With rev-vdW-DF2, we obtain for CH3CHOH adsorbed on Mo(110) with a precoverage of 4.5 N(CH3)2 nm⁻² (supercell area of 1.12 nm²) (remark: the layer rearranges into a higher form than its reference, and a lower one may exist) a shortest bond from adsorbate C to surface Mo of 2.22 Å, a shortest bond from adsorbate H to surface Mo of 2.12 Å, a shortest bond from adsorbate O to surface Mo of 2.26 Å, a longest C-H bond length within the adsorbate of 1.12 Å, a C-C bond length within the adsorbate of 1.53 Å and a C-O bond length within the adsorbate of 1.49 Å.